DFT results

crystal, symmetry, case, functional, calculated band gap [eV], expt.
weissbergite (TlSbS2), P-1, "(001) surface, 11.2 Å film", sX-LDA, 1.8, "bulk TlSbS2 (P-1): band gap 1.54 eV (300 K, indirect, electroabsorption)"
Rh3Al4, R-3m, "(0001) surface plane, slab thickness = 6.7 Å", HSE06, 0.0, -
AuAg2S2, I4/mmm, "(101) surface plane, slab thickness = 10.8 Å", LDA, 0.0, -
SnAu, Pm-3m, "(110) surface plane, slab thickness = 7.4 Å", PBEsol, 0.0, "bulk SnAu (B8_1, P63/mmc): band gap 0 eV (a metal, no gap)"
Y5NiSe4, I4/m, "(100) surface plane, slab thickness = 8.9 Å", HSE06, 0.0, -
Ta2RuNiSn2, I-42d, -, HSE12s, 0.5, -
CaPd4P2, P42/mnm, "(001) surface plane, slab thickness = 9.2 Å", HISS, 0.0, -
Ga8Te5S3, Pm, -, GW (G₀W₀@r²SCAN), 1.5, -
MoCoGe, Pnma, "(001) surface plane, slab thickness = 3.5 Å", r²SCAN+rVV10, 0.0, -
Ti3Ni4Si4, Immm, -, PBEsol, 0.0, -
MgSnFeF6, C2, "(100) surface plane, slab thickness = 5.3 Å", HSE12s, 4.7, -
SbSeCl, P21/m, -, rVV10, 0.7, -
TaMn, Pm-3m, -, PBEsol, 0.0, -
CsNaZnS2, -, "(001) film, about 8 Å thick (on the ordered crystal's own axes), with Te for the outermost S", BLYP, 1.9, -
Be2Re, -, "slab model of the (10-10) surface, approx. thickness 11 Å, Hf instead of the outermost Be", PBEsol, 0.0, -
Mo2CoNiSi2, R3m, "(11-20) surface plane, slab thickness = 7.7 Å", HSE12s, 0.0, -
HgSnS, P21/m, "(010) surface, 9.9 Å film", r²SCAN, 0.2, -
Ag5ZnP, P4/mmm, -, HSE12s, 0.0, -
PtCu6, R-3m, -, r²SCAN, 0.0, -
InAl3P2As2, Cm, "(010) surface plane, slab thickness = 8.0 Å", PBEsol, 1.2, -
Cs4CdFeF8, Cmmm, -, HSE06, 3.0, -
potassium tantalate (KTaO3), C2/c, "(001) surface plane, slab thickness = 10.5 Å", HISS, 6.0, KTaO3 (Pm-3m): band gap 3.5 eV (n-type)
LaYRuCu, -, "(110) film, about 7 Å thick, with Ag for the outermost Cu", HSE06, 0.0, -
V2Rh3Pt, Cmmm, -, AM05, 0.0, -
Ba4Al3InSn4H4, P3m1, -, HSE06, 1.0, -
indium(III) chloride (InCl3), C2/m, -, rev-vdW-DF2, 3.2, -
Na2CdSiSeS3, Cm, -, r²SCAN, 2.8, -
Cd2HgSeTe2, Cm, "(010) surface plane, slab thickness = 4.5 Å", HSE06, 2.4, -
La2NSeF, C2/m, "(110) surface, 11.4 Å film", LDA, 1.9, -
HfTiTe2, P-62m, -, PBEsol, 0.0, -
Sr2CaGa2Ge2, Immm, "(010) surface plane, slab thickness = 4.6 Å", HSE06, 0.0, -
beryllium diphosphide (BeP2), P41212, -, HSE06, 2.1, -